Simulation summary

| Formula | Functional | Remark | log10 of the forward rate coefficient in s⁻¹ at 200 °C | log10 of the forward rate coefficient in s⁻¹ at 300 °C | log10 of the forward rate coefficient in s⁻¹ at 400 °C | lg(k_rev/s⁻¹) at 300 °C, site-normalised, unit coverages |
|---|---|---|---|---|---|---|
| dissociation of adsorbed CH3C(CH2)(O)C(CH2)CH2 into adsorbed CH3C(CH2)(O)C(CH)CH2 and H on Ru(10-11) | harmonic transition-state theory on rev-vdW-DF2 | this method missed its lab check on barriers | 8.8 | 9.6 | 10.1 | 6.1 |